First-principles data

amorphous In-Zn oxide (In:Zn = 2:1), In atom (with a share of the trapped electrons; neighbours O at 2.15, 2.17, 2.35 and 2.47 Å; nearest metal Zn at 2.82 Å; 6.72 Å from the defect) at interstitial H (charge -1; as a hydroxyl; nearest metals Zn at 2.5 Å, In at 2.5 Å, Zn at 2.5 Å, In at 2.9 Å and Zn at 3.1 Å) by LAK ΔSCF on r²SCAN geometries (remark: not checked against measurements; a learned potential made the glass; it may ionize in a larger cell; metals trap two of the electrons, and in HSE06 such forms are almost never as stable as charge +1; without the cell's charged background, about 0.2 eV higher per unit of positive charge) => In 3d XPS binding energy shift vs. the mean over In atoms in the defect-free film -0.71 eV
In-Zn-O in the amorphous phase (In:Zn at. ratio 5:1), In atom (with a share of the trapped electrons; neighbours O at 2.19, 2.25, 2.26 and 2.29 Å; nearest metal In at 2.95 Å; 4.56 Å from the defect) at an O vacancy holding one H (charge -1; as H on metal; the missing O was bonded to 3 In; nearest metals In at 1.8 Å, In at 2.1 Å, In at 2.4 Å, In at 3.4 Å and In at 3.6 Å) by r²SCAN ΔSCF (remark: not checked against measurements; a learned potential made the glass; it may ionize in a larger cell; metals trap two of the electrons, and in HSE06 such forms are almost never as stable as charge +1; without the cell's charged background, about 0.2 eV higher per unit of positive charge) => In 3d XPS binding energy shift vs. the mean over In atoms in the defect-free film -0.49 eV
non-crystalline In–Ga–Zn oxide with [In]:[Ga]:[Zn] = 3:1:1, In atom (with a share of the trapped electrons; neighbours O at 2.13, 2.13 and 2.18 Å; nearest metal Ga at 2.60 Å; 2.73 Å from the defect) at interstitial H (charge -1; as a hydroxyl; nearest metals In at 2.7 Å, In at 2.7 Å, In at 2.7 Å, In at 2.8 Å and Ga at 3.1 Å) by LAK ΔSCF on r²SCAN geometries (remark: not checked against measurements; a learned potential made the glass; metals trap two of the electrons, and in HSE06 such forms are almost never as stable as charge +1; includes a lasting rearrangement of the glass; without the cell's charged background, about 0.2 eV higher per unit of positive charge) => In 3d XPS binding energy shift vs. the mean over In atoms in the defect-free film 0.13 eV
In-Ga-O in the amorphous phase (In:Ga at. ratio 1:2), In atom (with a share of the trapped electrons; neighbours O at 2.16, 2.20, 2.22 and 2.22 Å; nearest metal In at 2.87 Å; 2.96 Å from the defect) at an O vacancy holding one H (charge -1; as H on metal; the missing O was bonded to 1 In and 2 Ga; nearest metals Ga at 1.8 Å, In at 2.1 Å, Ga at 2.4 Å, In at 3.0 Å and Ga at 3.6 Å) by HSE06 ΔSCF on r²SCAN geometries (remark: not checked against measurements; a learned potential made the glass; it may ionize in a larger cell; metals trap two of the electrons, and in HSE06 such forms are almost never as stable as charge +1; without the cell's charged background, about 0.2 eV higher per unit of positive charge) => In 3d XPS binding energy shift vs. the mean over In atoms in the defect-free film -0.55 eV
non-crystalline In–Ga–Zn oxide with [In]:[Ga]:[Zn] = 2:1:3, In atom (neighbours O at 2.13, 2.16, 2.18, 2.23 and 2.26 Å; H at 1.96 Å; nearest metal Zn at 3.08 Å; 1.96 Å from the defect) at an O vacancy holding two H (charge 0; as two H on metals; the missing O was bonded to 3 In and 1 Zn; nearest metals In at 2.0 Å, In at 2.1 Å, Zn at 2.5 Å, In at 2.6 Å and Zn at 3.2 Å) by r²SCAN ΔSCF (remark: not checked against measurements; a learned potential made the glass) => In 3d XPS binding energy shift vs. the mean over In atoms in the defect-free film 0.03 eV
non-crystalline In–Ga–Zn oxide with [In]:[Ga]:[Zn] = 2:3:1, In atom (neighbours O at 2.06, 2.07, 2.07, 2.09 and 2.43 Å; nearest metal Ga at 2.94 Å; 2.76 Å from the defect) at interstitial H (charge +1; as a hydroxyl; nearest metals In at 2.5 Å, In at 2.6 Å, In at 2.8 Å, In at 2.9 Å and Ga at 3.1 Å) by r²SCAN ΔSCF (remark: not checked against measurements; a learned potential made the glass; without the cell's charged background, about 0.2 eV higher per unit of positive charge) => In 3d XPS binding energy shift vs. the mean over In atoms in the defect-free film 0.15 eV
In-Ga-O in the amorphous phase (In:Ga at. ratio 2:1), In atom (neighbours O at 2.08, 2.10, 2.13, 2.19, 2.35 and 2.36 Å; nearest metal Ga at 3.16 Å), defect-free quenched configuration #4 by HSE06 ΔSCF on r²SCAN geometries (remark: not checked against measurements; a learned potential made the glass) => In 3d XPS binding energy shift vs. the mean over In atoms in the defect-free film -0.26 eV
amorphous In-Ga-Zn oxide (In:Ga:Zn = 4:1:1), In atom (neighbours O at 2.08, 2.12, 2.15, 2.17, 2.35 and 2.39 Å; nearest metal In at 3.07 Å), defect-free, quenched sample 5 by r²SCAN ΔSCF (remark: not checked against measurements; a learned potential made the glass) => In 3d XPS binding energy shift vs. the mean over In atoms in the defect-free film -0.13 eV
non-crystalline In–Ga–Zn oxide with [In]:[Ga]:[Zn] = 1:2:1, In atom (with a share of the trapped electrons; neighbours O at 2.11, 2.25, 2.40 and 2.42 Å; nearest metal Ga at 2.63 Å; 1.39 Å from the defect) at an O vacancy with one H 3.9 Å away (charge -1; as H on metal; the missing O was bonded to 1 In and 2 Ga; the metals nearest to the vacant site are In at 1.4 Å, Ga at 1.7 Å, Zn at 2.2 Å, Ga at 2.8 Å and Zn at 3.6 Å) by LAK ΔSCF on r²SCAN geometries (remark: not checked against measurements; a learned potential made the glass; metals trap two of the electrons, and in HSE06 such forms are almost never as stable as charge +1; without the cell's charged background, about 0.2 eV higher per unit of positive charge) => In 3d XPS binding energy shift vs. the mean over In atoms in the defect-free film 0.16 eV
am-InGaZnO4, In atom (neighbours O at 2.06, 2.07, 2.16 and 2.21 Å; H at 1.84 Å; nearest metal In at 3.24 Å; 1.84 Å from the defect) at an O vacancy holding two H (charge 0; as one H on metal and a hydroxyl; the missing O was bonded to 3 In; nearest metals In at 2.0 Å, In at 2.2 Å, In at 2.3 Å, Zn at 3.0 Å and In at 3.2 Å) by LAK ΔSCF on r²SCAN geometries (remark: not checked against measurements; a learned potential made the glass; includes a lasting rearrangement of the glass) => In 3d XPS binding energy shift vs. the mean over In atoms in the defect-free film -0.04 eV
am-In2O3, In atom (with a share of the trapped electrons; neighbours O at 2.06, 2.14, 2.15, 2.24 and 2.28 Å; nearest metal In at 3.04 Å; 2.02 Å from the defect) at an O vacancy (charge 0; the missing O was bonded to 4 In; nearest metals In at 1.9 Å, In at 2.0 Å, In at 2.4 Å, In at 2.5 Å and In at 3.6 Å) by HSE06 ΔSCF on r²SCAN geometries (remark: not checked against measurements; a learned potential made the glass; it may ionize in a larger cell) => In 3d XPS binding energy shift vs. the mean over In atoms in the defect-free film -0.53 eV
non-crystalline In–Ga–Zn oxide with [In]:[Ga]:[Zn] = 4:2:3, In atom (with a share of the trapped electrons; neighbours O at 2.05, 2.16, 2.20, 2.31 and 2.42 Å; nearest metal Zn at 2.98 Å; 2.14 Å from the defect) at an O vacancy with one H 3.4 Å away (charge -1; as H on metal; the missing O was bonded to 1 In, 1 Ga and 2 Zn; the metals nearest to the vacant site are In at 1.4 Å, In at 2.1 Å, In at 2.1 Å, Zn at 3.0 Å and Ga at 3.4 Å) by r²SCAN ΔSCF (remark: not checked against measurements; a learned potential made the glass; metals trap two of the electrons, and in HSE06 such forms are almost never as stable as charge +1; without the cell's charged background, about 0.2 eV higher per unit of positive charge) => In 3d XPS binding energy shift vs. the mean over In atoms in the defect-free film -0.49 eV
model 2 of the amorphous SiO2/amorphous InGaZnO4 heterostructure, In atom (bonded to 5 O at 2.06 to 2.23 Å; 3.0 Å from the defect's centre; 0.3 Å into the amorphous InGaZnO4 from the interface) at an O vacancy with added 2 H (charge +4; 0.2 Å into the amorphous SiO2 from the interface) in a stack by r²SCAN ΔSCF on HSE06 geometries (remark: atoms' shifts narrowly missed their lab check; one small model of the interface; atoms move off their sites; the passivant doesn't stay bonded at the defect; a final state kept from drawing electrons into an empty level) => In 3d chemical shift from the average binding energy in the bulk-like region of the amorphous InGaZnO4 in the absence of the defect 1.86 eV